Computed values

Within r2SCAN meta-GGA, an O atom (bonded to 2 In and 1 Ga; to 3 In without the defect; 2.18 Å from the defect) at an O vacancy (charge +2; the missing O was bonded to 1 In, 1 Ga and 1 Zn; nearest metals Zn at 1.7 Å, Ga at 1.9 Å, In at 2.3 Å, Ga at 3.5 Å and Ga at 3.8 Å) in amorphous In-Ga-Zn oxide (In:Ga:Zn = 2:3:1) (remark: such values missed their lab check; a learned potential made the glass) is found to have a ¹⁷O C_Q of 3.97 MHz and an electric-field-gradient (EFG) asymmetry η of 0.27.
Within r2SCAN meta-GGA, an O atom (bonded to 3 Ga; 2.74 Å from the defect) at an O vacancy with one H 3.9 Å away (charge -1; as H on metal; the missing O was bonded to 2 Ga and 1 Zn; the metals nearest to the vacant site are Ga at 1.3 Å, Ga at 2.1 Å, In at 2.1 Å, Ga at 3.3 Å and Ga at 3.4 Å) in a-InGaZnO (In:Ga:Zn = 1:2:1) (remark: such values missed their lab check; a learned potential made the glass; metals trap two of the electrons, and in HSE06 such forms are almost never as stable as charge +1) is found to have a ¹⁷O C_Q of 4.66 MHz and an electric-field-gradient (EFG) asymmetry η of 0.39.
Within r2SCAN meta-GGA, an O atom (bonded to 4 Zn; 3.07 Å from the defect) at interstitial H (charge -1; as H on metal; nearest metals Zn at 1.7 Å, Zn at 1.8 Å, Zn at 2.8 Å, Zn at 3.3 Å and Zn at 3.4 Å) in amorphous gallium-zinc oxide (1:5 Ga:Zn) (remark: such values missed their lab check; a learned potential made the glass; usually not the lowest form at this charge) is found to have a ¹⁷O C_Q of 2.39 MHz and an electric-field-gradient (EFG) asymmetry η of 0.41.
Within LAK on r2SCAN geometries, an O atom (bonded to 2 In and 2 Zn; 2.62 Å from the defect) at interstitial H (charge -1; as a hydroxyl; nearest metals Zn at 2.2 Å, In at 2.4 Å, Zn at 2.4 Å, Zn at 2.7 Å and Zn at 3.0 Å) in a-InGaZnO (In:Ga:Zn = 1:1:2) (remark: such values missed their lab check; a learned potential made the glass; it may ionize in a larger cell; metals trap two of the electrons, and in HSE06 such forms are almost never as stable as charge +1) is found to have a ¹⁷O C_Q of -1.92 MHz.
Within LAK on r2SCAN geometries, an O atom (bonded to 2 In and 1 Zn; to 2 In, 1 Ga and 1 Zn without the defect; 3.25 Å from the defect) at an O vacancy holding two H (charge +2; as one H on metal and a hydroxyl; the missing O was bonded to 3 In and 1 Zn; nearest metals Zn at 1.9 Å, In at 2.1 Å, In at 2.2 Å, Ga at 3.7 Å and In at 3.8 Å) in a-InGaZnO (In:Ga:Zn = 2:1:2) (remark: such values missed their lab check; a learned potential made the glass; the sign means little, as η is near 1) is found to have a ¹⁷O C_Q of -3.41 MHz.
Within HSE06 on r2SCAN geometries, an O atom (bonded to 2 Ga and 2 Zn; 2.60 Å from the defect) at an O vacancy with one H 3.8 Å away (charge -1; as H on metal; the missing O was bonded to 1 In, 1 Ga and 2 Zn; the metals nearest to the vacant site are Zn at 1.6 Å, In at 1.6 Å, Zn at 2.1 Å, Zn at 2.4 Å and Ga at 2.9 Å) in amorphous In-Ga-Zn oxide (In:Ga:Zn = 1:1:4) (remark: such values missed their lab check; a learned potential made the glass; it may ionize in a larger cell; metals trap two of the electrons, and in HSE06 such forms are almost never as stable as charge +1) is found to have a ¹⁷O C_Q of 3.40 MHz.
Within LAK on r2SCAN geometries, an O atom (bonded to 1 Ga and 3 Zn at 1.90 to 2.22 Å) in a-InGaZnO (In:Ga:Zn = 1:3:6) (defect-free, quenched sample 7) (remark: such values missed their lab check; a learned potential made the glass) is found to have a ¹⁷O C_Q of -2.92 MHz.
Within r2SCAN with semicore states, an O atom (bonded to 2 In and 2 Zn at 1.96 to 2.33 Å) in amorphous indium-zinc oxide (1:1 In:Zn) (defect-free, quenched sample 7) (remark: such values missed their lab check; a learned potential made the glass) is found to have a ¹⁷O C_Q of 1.09 MHz.
Within r2SCAN meta-GGA, an O atom (bonded to 3 Ga and 1 Zn; to 2 Ga and 1 Zn without the defect; 2.74 Å from the defect) at an O vacancy holding one H (charge +1; as H on metal; the missing O was bonded to 3 Ga; nearest metals Ga at 1.6 Å, Ga at 1.9 Å, Ga at 3.0 Å, Ga at 3.2 Å and Ga at 3.6 Å) in amorphous gallium-zinc oxide (5:1 Ga:Zn) (remark: such values missed their lab check; a learned potential made the glass; includes a lasting rearrangement of the glass) is found to have a ¹⁷O C_Q of 1.94 MHz and an electric-field-gradient (EFG) asymmetry η of 0.86.
Within r2SCAN with semicore states, an O atom (bonded to 1 In and 2 Ga at 1.85 to 2.09 Å) in amorphous indium-gallium oxide (2:1 In:Ga) (defect-free, quenched sample 3) (remark: such values missed their lab check; a learned potential made the glass) is found to have a ¹⁷O C_Q of 6.07 MHz.
Within r2SCAN meta-GGA, an O atom (bonded to 2 Ga and 1 Zn; 2.54 Å from the defect) at interstitial H (charge -1; as a hydroxyl; nearest metals Zn at 2.4 Å, Ga at 2.4 Å, Ga at 2.4 Å, Zn at 2.5 Å and Ga at 2.6 Å) in amorphous gallium-zinc oxide (2:1 Ga:Zn) (remark: such values missed their lab check; a learned potential made the glass; metals trap two of the electrons; includes a lasting rearrangement of the glass) is found to have a ¹⁷O C_Q of 3.99 MHz and an electric-field-gradient (EFG) asymmetry η of 0.76.
An O atom (bonded to 2 Ga and 2 Zn at 1.91 to 2.13 Å) in amorphous gallium-zinc oxide (1:1 Ga:Zn) (defect-free, quenched sample 8) was studied in LAK on r2SCAN geometries (remark: such values missed their lab check; a learned potential made the glass), where its ¹⁷O C_Q equals -3.38 MHz.
An O atom (bonded to 3 Zn; 3.21 Å from the defect) at interstitial H (charge -1; as H on metal; nearest metals Zn at 1.6 Å, Ga at 2.9 Å, Zn at 3.0 Å, Zn at 3.2 Å and Ga at 3.4 Å) in amorphous gallium-zinc oxide (1:2 Ga:Zn) was studied in HSE06 on r2SCAN geometries (remark: such values missed their lab check; a learned potential made the glass; usually not the lowest form at this charge), where its ¹⁷O C_Q equals 4.99 MHz.
An O atom (bonded to 2 In and 2 Zn; 2.93 Å from the defect) at an O vacancy (charge +2; the missing O was bonded to 2 In and 2 Zn; nearest metals Zn at 2.2 Å, In at 2.3 Å, In at 2.5 Å, Zn at 2.5 Å and In at 3.4 Å) in a-InGaZnO (In:Ga:Zn = 10:1:1) was studied in HSE06 on r2SCAN geometries (remark: such values missed their lab check; a learned potential made the glass), where its ¹⁷O C_Q equals -2.23 MHz.
An O atom (bonded to 1 In and 2 Ga at 1.86 to 2.18 Å) in amorphous indium-gallium oxide (1:2 In:Ga) (defect-free, quenched sample 7) was studied in r2SCAN with semicore states (remark: such values missed their lab check; a learned potential made the glass), where its ¹⁷O C_Q equals 5.22 MHz.
Within r2SCAN meta-GGA, an O atom (bonded to 3 In; 3.07 Å from the defect) at an O vacancy (charge +2; the missing O was bonded to 3 In; nearest metals In at 2.3 Å, In at 2.4 Å, In at 3.3 Å, In at 3.4 Å and In at 4.0 Å) in amorphous In2O3 (remark: such values missed their lab check; a learned potential made the glass; includes a lasting rearrangement of the glass) is found to have a ¹⁷O C_Q of 4.12 MHz and an electric-field-gradient (EFG) asymmetry η of 0.21.